At the HSE06 on r2SCAN geometries level, a Zn atom (bonded to 4 O; 3.69 Å from the defect) at an O vacancy holding one H (charge -1; as H on metal; the missing O was bonded to 1 In and 3 Zn; nearest metals In at 1.6 Å, Zn at 2.0 Å, Zn at 2.0 Å, Zn at 2.2 Å and Zn at 3.1 Å) in a-In–Ga–Zn–O with cation ratio In:Ga:Zn = 2:1:3 (remark: such values missed their lab check; a learned potential made the glass; it may ionize in a larger cell; metals trap two of the electrons, and in HSE06 such forms are almost never as stable as charge +1) shows a zinc-67 quadrupolar coupling C_Q of 11.9 MHz.
At the HSE06 on r2SCAN geometries level, a Zn atom (bonded to 4 O; 3.43 Å from the defect) at an O vacancy holding one H (charge -1; as H on metal; the missing O was bonded to 3 Ga; nearest metals Ga at 1.7 Å, Ga at 1.8 Å, Ga at 2.2 Å, Zn at 2.9 Å and Ga at 3.1 Å) in amorphous Ga-Zn oxide (Ga:Zn = 2:1) (remark: such values missed their lab check; a learned potential made the glass; metals trap two of the electrons) shows a zinc-67 quadrupolar coupling C_Q of 22.8 MHz.
According to HSE06 on r2SCAN geometries, a Zn atom (bonded to 4 O; 3.15 Å from the defect) at interstitial H (charge -1; as H on metal; nearest metals Zn at 1.6 Å, Zn at 2.4 Å, Zn at 2.4 Å, Zn at 2.7 Å and Zn at 3.2 Å) in In-Zn-O in the amorphous phase (In:Zn at. ratio 1:3) (remark: such values missed their lab check; a learned potential made the glass; usually not the lowest form at this charge; includes a lasting rearrangement of the glass) has a zinc-67 quadrupolar coupling C_Q of 24.0 MHz.
According to DFT (r2SCAN), a Zn atom (neighbours O at 1.97, 1.98, 2.12 and 2.17 Å; H at 1.72 Å; nearest metal Ga at 2.69 Å; 1.72 Å from the defect) at an O vacancy holding one H (charge -1; as H on metal; the missing O was bonded to 2 Ga and 1 Zn; nearest metals Ga at 1.6 Å, Ga at 1.6 Å, Zn at 2.3 Å, Ga at 2.9 Å and Ga at 3.1 Å) in Ga-Zn-O in the amorphous phase (Ga:Zn at. ratio 5:1) (remark: such values missed their lab check; a learned potential made the glass; metals trap two of the electrons) has a zinc-67 quadrupolar coupling C_Q of 19.0 MHz and an asymmetry parameter η of the electric field gradient tensor of 0.86.
According to DFT (r2SCAN), a Zn atom (bonded to 4 O; 2.87 Å from the defect) at an O vacancy (charge +2; the missing O was bonded to 1 Ga and 2 Zn; nearest metals Zn at 2.1 Å, Ga at 2.1 Å, Zn at 2.9 Å, In at 2.9 Å and Ga at 3.1 Å) in InGaZnO4 quenched into the amorphous state at 3 K ps⁻¹ (remark: such values missed their lab check; a learned potential made the glass; includes a lasting rearrangement of the glass) has a zinc-67 quadrupolar coupling C_Q of 32.5 MHz and an asymmetry parameter η of the electric field gradient tensor of 0.24.
At the LAK on r2SCAN geometries level, a Zn atom (bonded to 4 O; to 5 O without the defect; 2.80 Å from the defect) at an O vacancy (charge +2; the missing O was bonded to 2 In and 1 Zn; nearest metals In at 1.7 Å, In at 2.4 Å, Zn at 2.8 Å, Ga at 3.1 Å and Zn at 3.5 Å) in a-In–Ga–Zn–O with cation ratio In:Ga:Zn = 2:1:2 (remark: such values missed their lab check; a learned potential made the glass) shows a zinc-67 quadrupolar coupling C_Q of 11.4 MHz.
At the HSE06 on r2SCAN geometries level, a Zn atom (bonded to 4 O at 1.96 to 1.99 Å) in amorphous In-Zn oxide (In:Zn = 1:2) (defect-free, quenched sample 5) (remark: such values missed their lab check; a learned potential made the glass) shows a zinc-67 quadrupolar coupling C_Q of 13.9 MHz.
According to DFT (r2SCAN), a Zn atom (neighbours O at 1.96, 1.96 and 1.97 Å; H at 1.62 Å; nearest metal Ga at 2.91 Å; 1.62 Å from the defect) at an O vacancy holding two H (charge 0; as two H on metals; the missing O was bonded to 1 In and 2 Zn; nearest metals Zn at 2.0 Å, In at 2.0 Å, Zn at 2.3 Å, In at 3.2 Å and Ga at 3.5 Å) in amorphous In-Ga-Zn oxide (In:Ga:Zn = 3:1:2) (remark: such values missed their lab check; a learned potential made the glass) has a zinc-67 quadrupolar coupling C_Q of 24.1 MHz and an asymmetry parameter η of the electric field gradient tensor of 0.61.
At the HSE06 on r2SCAN geometries level, a Zn atom (bonded to 4 O at 1.91 to 2.08 Å) in Ga-Zn-O in the amorphous phase (Ga:Zn at. ratio 1:5) (no defects, quench #7) (remark: such values missed their lab check; a learned potential made the glass) shows a zinc-67 quadrupolar coupling C_Q of -25.8 MHz.
At the DFT (r2SCAN) level, a Zn atom (bonded to 4 O; to 5 O without the defect; 2.52 Å from the defect) at interstitial H (charge -1; as a hydroxyl; nearest metals Zn at 2.0 Å, Zn at 2.3 Å, Zn at 2.5 Å, Zn at 2.5 Å and Zn at 2.8 Å) in In-Zn-O in the amorphous phase (In:Zn at. ratio 1:5) (remark: such values missed their lab check; a learned potential made the glass; it may ionize in a larger cell; metals trap two of the electrons, and in HSE06 such forms are almost never as stable as charge +1) shows a zinc-67 quadrupolar coupling C_Q of 22.8 MHz and an asymmetry parameter η of the electric field gradient tensor of 0.70.
At the DFT (r2SCAN) level, a Zn atom (bonded to 4 O; 3.89 Å from the defect) at an O vacancy (charge +2; the missing O was bonded to 4 Zn; nearest metals Zn at 1.9 Å, Zn at 2.0 Å, Zn at 2.2 Å, Zn at 2.5 Å and Zn at 3.4 Å) in a-In–Ga–Zn–O with cation ratio In:Ga:Zn = 1:1:4 (remark: such values missed their lab check; a learned potential made the glass; includes a lasting rearrangement of the glass) shows a zinc-67 quadrupolar coupling C_Q of 11.6 MHz and an asymmetry parameter η of the electric field gradient tensor of 0.73.
At the HSE06 on r2SCAN geometries level, a Zn atom (bonded to 4 O; 3.53 Å from the defect) at an O vacancy holding one H (charge +1; as H on metal; the missing O was bonded to 1 In and 2 Zn; nearest metals Zn at 1.8 Å, Zn at 1.9 Å, In at 2.4 Å, In at 3.4 Å and Zn at 3.5 Å) in In-Zn-O in the amorphous phase (In:Zn at. ratio 1:1) (remark: such values missed their lab check; a learned potential made the glass) shows a zinc-67 quadrupolar coupling C_Q of 11.9 MHz.
At the HSE06 on r2SCAN geometries level, a Zn atom (neighbours O at 1.91, 1.93 and 1.94 Å; nearest metal Zn at 3.14 Å; 2.66 Å from the defect) at an O vacancy (charge +2; the missing O was bonded to 3 In and 1 Zn; nearest metals In at 2.2 Å, In at 2.4 Å, Zn at 2.7 Å, In at 2.7 Å and Zn at 2.9 Å) in a-In–Ga–Zn–O with cation ratio In:Ga:Zn = 3:1:1 (remark: such values missed their lab check; a learned potential made the glass) shows a zinc-67 quadrupolar coupling C_Q of 49.1 MHz and an asymmetry parameter η of the electric field gradient tensor of 0.24.
At the LAK on r2SCAN geometries level, a Zn atom (bonded to 4 O; to 5 O without the defect; 2.24 Å from the defect) at an O vacancy (charge 0; the missing O was bonded to 2 In, 1 Ga and 1 Zn; nearest metals In at 1.7 Å, Ga at 1.8 Å, Zn at 2.2 Å, In at 2.4 Å and In at 3.4 Å) in a-In–Ga–Zn–O with cation ratio In:Ga:Zn = 3:2:1 (remark: such values missed their lab check; a learned potential made the glass) shows a zinc-67 quadrupolar coupling C_Q of 21.3 MHz.
According to LAK on r2SCAN geometries, a Zn atom (bonded to 4 O; to 5 O without the defect; 3.52 Å from the defect) at an O vacancy holding one H (charge +1; as H on metal; the missing O was bonded to 1 Ga and 3 Zn; nearest metals Zn at 1.6 Å, Ga at 2.3 Å, Zn at 2.5 Å, Ga at 3.0 Å and Zn at 3.2 Å) in a-In–Ga–Zn–O with cation ratio In:Ga:Zn = 1:3:6 (remark: such values missed their lab check; a learned potential made the glass) has a zinc-67 quadrupolar coupling C_Q of 15.6 MHz.
According to LAK on r2SCAN geometries, a Zn atom (bonded to 4 O; 3.16 Å from the defect) at an O vacancy with one H 3.0 Å away (charge -1; as H on metal; the missing O was bonded to 1 Ga and 2 Zn; the metals nearest to the vacant site are Ga at 1.6 Å, Zn at 1.7 Å, Zn at 2.0 Å, Zn at 3.0 Å and Zn at 3.2 Å) in a-In–Ga–Zn–O with cation ratio In:Ga:Zn = 5:1:3 (remark: such values missed their lab check; a learned potential made the glass; it may ionize in a larger cell; metals trap two of the electrons, and in HSE06 such forms are almost never as stable as charge +1) has a zinc-67 quadrupolar coupling C_Q of 27.2 MHz.